DFT results

With WC, we obtain for Cd3HgZn4Se8 (R3m) (remark: doubtful: it includes the strain energy of another functional's geometry) a formation enthalpy of -0.52 eV/atom.
Calculations on Hf1 Pt1 Rh1 Zn1 (I-4m2) with OFR2 yield a formation enthalpy of -0.90 eV/atom.
With PET-OMAD-S (machine-learned potential), we obtain for Al12 Cu2 La1 Sr1 (I4/mmm) a formation enthalpy of -0.19 eV/atom.
With DFT-PBEsol, we obtain for Cr1 Hf1 Na1 Te4 (Cm) a formation enthalpy of -0.58 eV/atom.
Calculations on Au1 Cu4 Mg3 Zn1 (Fmm2) with DFT-HSE06 (remark: doubtful: it includes the strain energy of another functional's geometry) yield a formation enthalpy of -0.14 eV/atom.
Calculations on Al1 As1 In4 P3 Sb1 (Cm) (P1 order with 67% unlike pairs) with PET-MAD-S 1.6 (machine-learned potential) yield a formation enthalpy of -0.36 eV/atom.
Calculations on Al3 As1 In1 Sb3 (P3m1) with SCAN+rVV10 yield a formation enthalpy of -0.22 eV/atom.
With DFT-r2SCAN, we obtain for Fe8 Ga1 P4 (I4/m) (remark: doubtful: it includes the strain energy of another functional's geometry) a formation enthalpy of -0.10 eV/atom.
Calculations on Au1 Cu2 Ga1 S4 (Ama2) with GAM (remark: doubtful: it includes the strain energy of another functional's geometry) yield a formation enthalpy of -0.13 eV/atom.
With PET-OMat-S (machine-learned potential), we obtain for Fe2Ni5Pd5 (Pmmm) (Pmmm order with 67% unlike pairs) a formation enthalpy of -0.04 eV/atom.
Calculations on Mo1 Nb2 V1 (P4/mmm) with MACE-MPA-0 (machine-learned potential) yield a formation enthalpy of -0.04 eV/atom.
Calculations on I6 In2 Zr1 (R-3) with LAK (remark: doubtful: it includes the strain energy of another functional's geometry) yield a formation enthalpy of -1.07 eV/atom.
Calculations on Cd1 In2 O6 Si1 (R3) with DFT-r2SCAN yield a formation enthalpy of -1.96 eV/atom.
With SevenNet-0 (machine-learned potential), we obtain for Co2 Nb1 Ru2 W1 (Imm2) a formation enthalpy of -0.13 eV/atom.
Calculations on Co2 Ga4 Ir1 Pd1 (R-3m) with GAM yield a formation enthalpy of -0.56 eV/atom.
With DFT-r2SCAN, we obtain for Ba2NiOsO6 (Fm-3m) (remark: doubtful: it includes the strain energy of another functional's geometry) a formation enthalpy of -2.05 eV/atom.
Calculations on Cu1 Fe1 Ir1 Zn1 (F-43m) with PET-OMat-S (machine-learned potential) yield a formation enthalpy of -0.03 eV/atom.
With r2SCAN+D3(BJ), we obtain for Ti2S2TeSe (Pmc21) a formation enthalpy of -1.32 eV/atom.
Calculations on Mg2SnS4 (P-3m1) with DFT (LDA) yield a formation enthalpy of -1.09 eV/atom.
With TM, we obtain for Au1 Cu1 Pd1 Sn1 (Ama2) (remark: doubtful: it includes the strain energy of another functional's geometry) a formation enthalpy of -0.26 eV/atom.
Calculations on C1 N1 Nb1 Ta1 (R-3m) with DFT-r2SCAN yield a formation enthalpy of -0.96 eV/atom.
With DFT-r2SCAN, we obtain for AuSnBi (Fddd) (remark: doubtful: it includes the strain energy of another functional's geometry) a formation enthalpy of 0.08 eV/atom.
Calculations on Cu4 Nb3 Ru5 (Pmmm) with DFT-r2SCAN yield a formation enthalpy of -0.11 eV/atom.
With DFT-PBEsol, we obtain for Nb7 Sn1 (I4/mmm) a formation enthalpy of -0.05 eV/atom.